Crystal	Space group	System	Functional	Remark	Result
Co$_{2}$NiPtSi$_{8}$	C2/m, monoclinic	-	DFT (r2SCAN)	-	density of states within about 0.4 eV of the Fermi energy 0.185 states/eV per atom
N$_{7}$Ti$_{4}$V$_{3}$	C2/m, monoclinic	uniaxially strained by +1% along [100]	DFT-PBEsol	-	density of states within about 0.4 eV of the Fermi energy 0.493 states/eV per atom; elastic strain energy 1.146 meV atom⁻¹; tension-positive uniaxial stress 4.028 GPa
HfZrTa3NbC6	Cm	+2.25% uniaxial strain along [001]	DFT (LDA)	-	density of states within about 0.4 eV of the Fermi energy 0.308 states/eV per atom
Nb$_{3}$S$_{4}$Se$_{4}$Ta	P3m1, trigonal	(0001) biaxial strain, ε = +2.4%	GFN1-xTB (tight binding)	doubtful: the average over energy may be far from the value at the Fermi level itself, and can even change the other way	density of states within about 0.4 eV of the Fermi energy 0.961 states/eV per atom
Al$_{12}$Mo$_{2}$NbTa	Pmmm, orthorhombic	-	BLYP	-	density of states within about 0.4 eV of the Fermi energy 0.399 states/eV per atom
B$_{2}$CrFe$_{4}$Si	I4/mcm, tetragonal	P = 10 GPa	DFT (r2SCAN)	-	density of states within about 0.4 eV of the Fermi energy 0.622 states/eV per atom; spin polarisation near the Fermi level -10.42 %; maximum atom-resolved spin moment 1.894 Bohr magnetons
ZrCd2	P63/mmc	on the lattice of TiCd2	DFT-PBEsol	doubtful	density of states within about 0.4 eV of the Fermi energy 1.036 states/eV per atom
HfSe$_{8}$TaZr$_{2}$	P2/m, monoclinic	uniaxially strained by -3.6% along [001]	DFT (LDA)	-	density of states within about 0.4 eV of the Fermi energy 0.298 states/eV per atom
Ga$_{2}$Ge$_{3}$Te$_{6}$	R3m, rhombohedral	(0001) biaxial strain, ε = +2%	DFT (r2SCAN)	-	density of states within about 0.4 eV of the Fermi energy 0.303 states/eV per atom
CNNbTi	Cm, monoclinic	-	optB86b-vdW	-	density of states within about 0.4 eV of the Fermi energy 0.353 states/eV per atom
Si$_{8}$Sr$_{5}$Zr$_{3}$	C2, monoclinic	-	RPBE	-	density of states within about 0.4 eV of the Fermi energy 0.666 states/eV per atom
Au$_{10}$BiSn	C2, monoclinic	+1.6% strain along [100], no Poisson relaxation	DFT-PBE	-	density of states within about 0.4 eV of the Fermi energy 0.320 states/eV per atom; elastic strain energy 2.159 meV atom⁻¹; tension-positive uniaxial stress 2.206 GPa
ordered Hf$_{0.25}$Zr$_{0.75}$Se$_{2}$	Cmmm, orthorhombic	-	DFT-PBEsol	-	density of states within about 0.4 eV of the Fermi energy 0.590 states/eV per atom
L10 NiPt	P4/mmm, tetragonal	NSP calculation	DFT (r2SCAN)	-	density of states within about 0.4 eV of the Fermi energy 1.600 states/eV per atom
ReMoS2Se2	P3m1	-	PBE+D3(BJ)	-	density of states within about 0.4 eV of the Fermi energy 0.404 states/eV per atom
ScNb2VB4	P1	P1 order with 59% unlike pairs	vdW-DF-cx	-	density of states within about 0.4 eV of the Fermi energy 0.431 states/eV per atom